The (11-20) surface of KTmS2 (R-3m) (t_film = 6.0 Å) was studied in DFT-PBEsol, where its mean NN distance equals 2.736 angstrom, its vertical distance between the film's topmost and bottommost nuclei equals 4.379 angstrom and its separation of the closest pair of atoms equals 2.575 angstrom. Within r²SCAN+rVV10, LaAu2ZnGa (I-4m2) is found to have a density of states within about 0.4 eV of the Fermi energy of 0.565 states/eV per atom. Hf substituting for Cu in chalcopyrite CuBSe2 (I-42d) (1 in 8) was studied in DFT (r2SCAN), where its a equals 5.349 angstrom, its lattice parameter c equals 9.707 angstrom, its average distance from the impurity site to the 4 nearest atoms equals 2.512 angstrom and its volume change per atom equals 2.674 %. Substitutional antimony on the tin site (10-fold site) in Pd2AgSn4 (R-3m) (1 of 16 replaced) was studied in MACE-MPA-0 (machine-learned potential), where its energy of substitution equals 0.15 eV. Within r²SCAN+rVV10, the (11-20) surface of SrPdF6 (R-3m) (t_film = 7.3 Å) is found to have an E_vac − E_VBM of 8.99 eV. A neutral vacant silicon site (site 2 of 5) in ordered Sn0.5Si2.5N4 (Pm) (28 atoms per supercell, pure elements as reference) was studied in MACE-MPA-0 (machine-learned potential), where its E_form equals 7.33 eV. A thin (110)-oriented layer of TiRu2Ge (around 8 angstroms thick, outermost germanium swapped out for lead) was studied in DFT-PBEsol, where its E_vac − EF equals 4.17 eV. Within DFT-PBEsol, the (010) surface of UAs2 (Pnma) (7.6 Å film) is found to have a specific surface energy of 1.28 J m⁻². Within DFT-PBEsol, the (100) surface of TaNi4Ga (C2/m) (t_film = 8.5 Å) is found to have a specific surface energy of 2.05 J m⁻². ordered Ga0.5In0.5As (Pmc21) was studied in PET-OMat-S (machine-learned potential), where its formation enthalpy equals -0.27 eV per atom. Within hybrid DFT (HSE06), substitutional silver on the niobium site in WC-type NbN (1 of 27 replaced) (remark: doubtful: the average over energy may be far from the value at the Fermi level itself, and can even change the other way) is found to have a density of states within about 0.4 eV of the Fermi energy of 0.070 states/eV per atom. SrCaSO (I41md) was studied in DFT-PBEsol, where its hole effective mass (harmonic mean over directions) equals 0.906 m_0 and its ω_max(Γ) of the simulation cell equals 386.5 cm^-1. Substitutional carbon on the nitrogen site (site 3 of 5) in HfZrTi3N5 (R3m) (C doping level: 5%) was studied in HSE03, where its density of states within about 0.4 eV of the Fermi energy equals 0.307 states/eV per atom. Within DFT (r2SCAN), AgCu5 (P4/mmm) is found to have an elastic stiffness c33 of 158.6 GPa, an elastic stiffness c44 of 79.23 GPa, a Poisson's ratio (Voigt–Reuss–Hill average) of 0.369, a longitudinal sound speed in the polycrystalline material of 4.644 km/s, a shear sound speed (polycrystalline) of 2.118 km/s and a Debye temperature derived from elastic moduli of 306.6 K. A thin (11-20)-oriented layer of CdInPSe (roughly 8 angstroms thick, using the ordered phase's crystallographic axes) was studied in hybrid DFT (HSE06), where its calculated bandgap equals 2.14 eV. A neutral vacant copper site in Ni3CuAl4 (Im-3m) (32 atoms per supercell, pure elements as reference) was studied in hybrid DFT (HSE06) (remark: doubtful: it includes the strain energy of another functional's geometry), where its E_form equals 0.35 eV. A neutral vacant iron site (site 4 of 4) in Sc3TiFe8 (R3m) (36 atoms per supercell, pure elements as reference) was studied in SOGGA (remark: doubtful: it includes the strain energy of another functional's geometry), where its E_form equals 3.06 eV. The (111) surface of Mg2RuH6 (Fm-3m) (t_film = 7.6 Å) was studied in PET-MAD-S 1.6 (machine-learned potential), where its specific surface energy equals 0.57 J m⁻². Substitutional rhenium on the hafnium site in AlB2-type HfB2 (P6/mmm) (1 of 8 replaced) was studied in DFT (LDA), where its density of states within about 0.4 eV of the Fermi energy equals 0.183 states/eV per atom. A neutral vacant selenium site (next to 2 Ti and 1 V) in a sheet of HfTiVSe6 (supercell of 27 atoms) was studied in DFT-PBEsol, where its density of states within about 0.4 eV of the Fermi energy equals 0.506 states/eV per atom, its spin polarization near the Fermi level equals 44.51 %, its net magnetic moment of the simulation cell (spin only) equals 4.725 μ_B and its max. atomic spin moment ms equals 1.239 μ_B. The (11-20) surface of ScHf2N3 (P-3m1) (9.5 Å film) was studied in r²SCAN+SOC, where its density of states within about 0.2 eV of the Fermi energy equals 0.449 states/eV per atom. Within DFT (r2SCAN), In6AlGaPtO8 (F-43m) (remark: doubtful) is found to have a hole effective mass (harmonic mean over directions) of 1.818 m_0. Within DFT (r2SCAN), the (001) surface of TlCl (Fm-3m) (t_film = 15.8 Å) is found to have an electron affinity (EA) of 2.67 eV. Within hybrid DFT (HSE06), the (110) surface of Mg5Rh4Pt (P4/mmm) (t_film = 4.4 Å) is found to have a density of states within about 0.2 eV of the Fermi energy of 0.602 states/eV per atom.